Calculated properties

Task: estimate the HSE06 ΔSCF on r2SCAN+rVV10 geometries result for an F atom (bonded to C; F-C 1.43 Å; one of 2 alike) of intact adsorbed hexafluorobutadiene on clean monoclinic HfO2(001) surface (coverage 0.95 per nm²) (remark: not checked against measurements; the surface is metastable, as it has a lower form; at best metastable, as a reacted form is lower; a bond of the surface opens).
Answer: F 1s binding energy shift with respect to the mean F bonded to C in the free C4F6 molecule (2 atoms) -2.92 eV